Crystal  Space group  Method  Remark  Result
GaBNP  P3m1, trigonal  PBEsol  -  VRH shear modulus G 119.9 GPa; polycrystalline Young's modulus (Hill) 290.2 GPa; stiffness matrix element C11 353.5 GPa; stiffness matrix element C12 79.39 GPa; stiffness matrix element C13 49.54 GPa
NaAs  P4/mmm  MACE-MPA-0 (machine-learned potential)  -  VRH shear modulus G 21.98 GPa; polycrystalline Young's modulus (Hill) 56.22 GPa; stiffness matrix element C11 80.86 GPa; stiffness matrix element C12 24.27 GPa; stiffness matrix element C13 15.38 GPa; stiffness matrix element C33 110.7 GPa
Li2Lu  Fd-3m, cubic  SevenNet-l3i5 (machine-learned potential)  -  VRH shear modulus G 13.21 GPa; polycrystalline Young's modulus (Hill) 34.56 GPa; stiffness matrix element C11 42.42 GPa; stiffness matrix element C12 23.77 GPa; stiffness matrix element C44 16.69 GPa
ZrCrCSi  R3m  PET-OMat-S (machine-learned potential)  -  VRH shear modulus G 41.85 GPa; polycrystalline Young's modulus (Hill) 114.6 GPa; stiffness matrix element C11 208.7 GPa; stiffness matrix element C12 105.5 GPa; stiffness matrix element C13 109.6 GPa; stiffness matrix element C33 250.1 GPa
Cu2ScGaO4  P-3m1, trigonal  r2SCAN  -  VRH shear modulus G 54.19 GPa; polycrystalline Young's modulus (Hill) 145.9 GPa; stiffness matrix element C11 227.3 GPa; stiffness matrix element C12 84.96 GPa; stiffness matrix element C13 107.4 GPa
HfNb3N4  Pm-3m, cubic  PET-OMAD-S (machine-learned potential)  -  VRH shear modulus G 158.3 GPa; polycrystalline Young's modulus (Hill) 405.7 GPa; stiffness matrix element C11 645.8 GPa; stiffness matrix element C12 140.5 GPa; stiffness matrix element C44 114.8 GPa
TiSiO4  F-43m, cubic  PBEsol+U  -  VRH shear modulus G 25.63 GPa; polycrystalline Young's modulus (Hill) 71.61 GPa; stiffness matrix element C11 137.6 GPa; stiffness matrix element C12 104.5 GPa; stiffness matrix element C44 34.37 GPa
Mg2AsCl  R3m, rhombohedral  MACE-MPA-0 (machine-learned potential)  doubtful: it relaxed to a cell whose proportions differ from the given one's by over 8%  VRH shear modulus G 12.16 GPa; polycrystalline Young's modulus (Hill) 32.46 GPa; stiffness matrix element C11 68.18 GPa; stiffness matrix element C12 41.16 GPa; stiffness matrix element C13 13.89 GPa; stiffness matrix element C33 41.59 GPa